Calculated properties

DFT-PBEsol gives Ge₃NiPd₅ (space group Amm2, orthorhombic) ([010] axis strained uniaxially by +1.2%) a mean density of states in a window of roughly ±0.2 eV centred on E_F of 0.234 states/eV per atom, a total energy per atom referenced to zero strain of 0.862 meV per atom and a uniaxial stress (tension positive) of 1.510 GPa.
DFT-PBE gives rock-salt cadmium monosulfide a bulk elastic modulus of 73 GPa. When CdS (P63mc) is measured, the bulk modulus is 61.5 GPa.
HSE03 gives a sheet of Sc2Se2Te (+0.75% biaxial strain in its plane) (remark: doubtful) a conduction band minimum below the vacuum level of 4.67 eV.
DFT-r2SCAN gives Cu₃Pt (space group C2/m, monoclinic) (biaxially strained by -2.25% in the (100) plane, cell otherwise fixed) a mean density of states in a window of roughly ±0.2 eV centred on E_F of 0.340 states/eV per atom, an average electron speed at the Fermi level of 7.091 10⁵ m/s, a total energy per atom referenced to zero strain of 19.91 meV per atom and an average in-plane normal stress (+ tensile, − compressive) of -11.46 GPa.